Within PBEsol ΔSCF on r2SCAN+rVV10 geometries, a C atom (bonded to 3 H and N; one of 6 alike) of intact adsorbed Al(NMe2)3 on amorphous SiO2 surface at a coverage of 4.1 OH per nm² (at a coverage of 0.69/nm²) (remark: its lab check passed, but had no case like this; one small patch, and a learned potential made the glass; the surface is metastable, as it has a lower form; at best metastable, as a reacted form is lower) is found to have a C 1s core ionization energy (relative to the vacuum level of the surface with no adsorbate, calibrated using one experimental peak) of 290.91 eV.